Formula  System  Theory  Remark  Result
cyclo[C(CH2CH3)(SiI)CHCHCHCH]* → cyclo[C(CH2CH3)(Si)CHCHCHCH]* + I* on Ni/Si-terminated NiSi(111)  -  rev-vdW-DF2  this method missed its lab check; the saddle has no imaginary mode on a rigid slab; the surface itself rearranges; the barrier may be too low, as DFT didn't follow the whole path  activation barrier from the adsorbed reactant 0.33 eV
reaction Al(C2H5)2(Cp)* → Al(C2H5)(Cp)* + C2H5* on Al-terminated RuAl(100)  -  RPBE//rev-vdW-DF2  -  activation barrier from the adsorbed reactant 0.87 eV; energy of the transition state relative to the gas-phase reactant 0.67 eV
SiICH2CHCH2* → CH2CHCH2* + SiI* on Ni-terminated δ-Ni2Si(100) (b < a < c)  -  r²SCAN+rVV10//rev-vdW-DF2  the same calculation in rev-vdW-DF2 missed its lab check; the saddle has no imaginary mode on a rigid slab; an earlier saddle may be higher  activation barrier from the adsorbed reactant 0.87 eV
the reaction AlH(CH3)F* → Al(CH3)F* + H* on Al/Rh-terminated RhAl(110)  -  r²SCAN+rVV10//rev-vdW-DF2  the same calculation in rev-vdW-DF2 missed its lab check; the top lies below the separated reactants or products  activation barrier from the adsorbed reactant 0.05 eV; energy of the transition state relative to the gas-phase reactant -3.05 eV
elementary step TiF4* → TiF3* + F* on the Si termination of C54-TiSi2(111) at 8.8 nm⁻² Si precoverage  slab cell with a surface area of 1.36 nm²  optB88-vdW//rev-vdW-DF2  the same calculation in rev-vdW-DF2 missed its lab check on clean surfaces' barriers; DFT didn't follow the whole path; the saddle is mainly another motion than the bond's breaking  activation barrier from the adsorbed reactant 0.53 eV; reverse activation barrier from the separately adsorbed products 0.52 eV; energy of the transition state relative to the gas-phase reactant 0.18 eV; energy of the transition state less that on the clean surface, both relative to the gas 0.36 eV
reaction AlCpI2* → AlI2* + (Cp)* on Al/Co-terminated CoAl(110)  -  optB88-vdW//rev-vdW-DF2  the same calculation in rev-vdW-DF2 missed its lab check; a bond is so stretched that an adsorbate may be little more than its pieces; close to its periodic image, so may depend on the cell's size; the barrier may be far too high, as the path may not begin at the reactant's lowest pose; only an estimate, as no saddle converged  activation barrier from the adsorbed reactant 0.71 eV
reaction Ru(chd)(CO)3* → Ru(CO)3* + chd* on Ru(0001) precovered with 1.3 chd per nm²  1.59 nm² cell, chd: 1,3-cyclohexadiene  r²SCAN+rVV10//rev-vdW-DF2  the same calculation in rev-vdW-DF2 missed its lab check on clean surfaces' barriers; the search may have missed a lower arrangement of the layer  activation barrier from the adsorbed reactant 1.33 eV; energy of the transition state relative to the gas-phase reactant -3.02 eV
the reaction CF3CO* → CF3* + CO* on Rh(111) precovered with 6.0 O per nm²  1.01 nm² cell  RPBE//rev-vdW-DF2  the layer rearranges into a higher form than its reference, and a lower one may exist  activation barrier from the adsorbed reactant 1.43 eV; reverse activation barrier from the separately adsorbed products 2.40 eV; energy of the transition state less that on the clean surface, both relative to the gas 0.50 eV
dissociation of adsorbed Cp into adsorbed cyclo[CCHCHCHCH] and an adsorbed H atom on the Si-terminated NiSi2(111) surface  -  RPBE//rev-vdW-DF2  -  activation barrier from the adsorbed reactant 1.50 eV
the reaction CH3C(CH)O* → CH3CO* + CH* on Ir(111)  -  RPBE//rev-vdW-DF2  -  activation barrier from the adsorbed reactant 0.76 eV
Ti–F bond scission in TiF* to give Ti* and F* on Al-terminated γ-TiAl(110)  -  optB88-vdW//rev-vdW-DF2  the same calculation in rev-vdW-DF2 missed its lab check  activation barrier from the adsorbed reactant 1.01 eV
SiBr3I* → SiBr3* + I* on the Si-terminated NbSi2(10-12) surface  -  RPBE//rev-vdW-DF2  the reactant is unbound in this method, so this means little  activation barrier from the adsorbed reactant 0.19 eV
the reaction (CH3)3CNH2* → (CH3)3CNH* + H* on Si-terminated hexagonal MoSi2(10-11)  -  RPBE//rev-vdW-DF2  -  activation barrier from the adsorbed reactant 1.05 eV; energy of the transition state relative to the gas-phase reactant 0.76 eV
the reaction (CH3)3CNH* → (CH3)3CN* + H* on Mo/N-terminated β-Mo2N(001)  -  r²SCAN+rVV10//rev-vdW-DF2  the same calculation in rev-vdW-DF2 missed its lab check  activation barrier from the adsorbed reactant 1.11 eV
scission of surface-bound CH3CH(CH3)NC(CH3)NC(CH2)CH3 into surface-bound CH3CH(CH3)NC(CH3)N and CH3CCH2 on the Al termination of θ-CuAl2(001)  -  RPBE//rev-vdW-DF2  -  activation barrier from the adsorbed reactant 0.75 eV
bond-breaking step that turns adsorbed SiClI into adsorbed SiI plus chlorine adatom on Co/Si-terminated CoSi(100)  -  RPBE//rev-vdW-DF2  -  activation barrier from the adsorbed reactant 0.22 eV
the reaction Ta(N(CH3)2)4* → Ta(N(CH3)2)3* + N(CH3)2* on Al-terminated Al3Ta(110)  -  rev-vdW-DF2  this method missed its lab check; the barrier may be too low, as DFT didn't follow the whole path  activation barrier from the adsorbed reactant 0.56 eV
dissociation of adsorbed CH2C into adsorbed CH2 and adsorbed C on the Si-terminated (112) surface of tetragonal WSi2  -  RPBE//rev-vdW-DF2  the surface itself rearranges; the saddle has no imaginary mode on a rigid slab; the saddle is mainly another motion than the bond's breaking  activation barrier from the adsorbed reactant 1.19 eV
CH3C(O)NCH* dissociation into CH3C(O)N* and CH* on Ni(111)  -  rev-vdW-DF2  this method missed its lab check  activation barrier from the adsorbed reactant 0.94 eV
the reaction CH3NH* → CH3* + NH* on Mo(321)  -  optB88-vdW//rev-vdW-DF2  the same calculation in rev-vdW-DF2 missed its lab check  activation barrier from the adsorbed reactant 1.50 eV
decomposition of adsorbed Hf(NH2)Cl to adsorbed HfCl and adsorbed NH2 on Hf/N-terminated HfN(100)  -  RPBE//rev-vdW-DF2  the program warned about an electronic state  activation barrier from the adsorbed reactant 1.56 eV
the reaction CHNH2* → NH2* + CH* on Al/Sc-terminated Al3Sc(111)  -  rev-vdW-DF2  this method missed its lab check  activation barrier from the adsorbed reactant 1.08 eV
the reaction Al(N(CH3)2)2Cl* → Al(N(CH3)2)Cl* + N(CH3)2* on Al-terminated Al3Ti(110)  -  RPBE//rev-vdW-DF2  -  activation barrier from the adsorbed reactant 0.85 eV; energy of the transition state relative to the gas-phase reactant -0.46 eV
the reaction CH3NCH* → CH3N* + CH* on Al/Ni-terminated NiAl(110)  -  optB88-vdW//rev-vdW-DF2  the same calculation in rev-vdW-DF2 missed its lab check  activation barrier from the adsorbed reactant 1.00 eV
the reaction SiBr3Cl* → SiBr3* + Cl* on Si-terminated TiSi(210) (axes b < c < a)  -  r²SCAN+rVV10//rev-vdW-DF2  the same calculation in rev-vdW-DF2 missed its lab check; the path may rise further; only an estimate, as no saddle converged  activation barrier from the adsorbed reactant 0.23 eV; energy of the transition state relative to the gas-phase reactant -0.52 eV
CH3O_ad → CH3_ad + O_ad on RhSi(011) (MnP-type, Si-terminated, axes b < a < c)  -  rev-vdW-DF2  this method missed its lab check  activation barrier from the adsorbed reactant 2.24 eV
reaction SiN(C(CH3)(NCH3))(CH3)* → Me-amd* + Si* on Sc/Si-terminated ScSi(010) (axes c < a < b)  Me-amd: N,N'-dimethylacetamidinate  rev-vdW-DF2  this method missed its lab check; the program warned about an electronic state  activation barrier from the adsorbed reactant 0.09 eV
cyclo[CH2CH2CHCHCH](ad) → HCp(ad) + H(ad) step on the mixed N/Ti termination of TiN(100)  -  optB88-vdW//rev-vdW-DF2  the same calculation in rev-vdW-DF2 missed its lab check  activation barrier from the adsorbed reactant 1.18 eV